When an ultrathin sheet of Zr2TaTiSe8 is calculated with WC (remark: doubtful), the average DOS within approximately ±0.2 eV of the Fermi level is 0.348 states/eV per atom. When W2Mo2S5Se3 [Pm] (+1.2% uniaxial strain along [100]) is calculated with GFN1-xTB (tight binding), the cell volume per atom is 18.2 Å^3/atom.